Calculated properties

Formula & Space group & System & Theory & Remark & Enthalpy relative to the I4/mmm phase [meV/atom] \\
\hline
stishovite (SiO$_2$) & P4$_2$/mnm & at 6 GPa & PBE+D3 & - & -259.8 \\
Al$_2$Cu & P4/mmm & at 9 GPa & DFT-PBE & doubtful: it includes the strain energy of another functional's geometry & 148.9 \\